Computed values

| Crystal | Symmetry | Case | Functional | Result |
|---|---|---|---|---|
| Ba₂HgAsSb | P2₁/m | (010)-oriented surface, 14.1 Å film | HSE12s | calculated min. direct gap 1.286 eV |
| K₂TiS₃ | C2/c | neutral Ti vacancy (VTi), 24-atom cell | r²SCAN | mean radial displacement of the defect's first coordination shell (positive outward) -0.312 angstrom; max. displacement of host atoms 1.040 angstrom |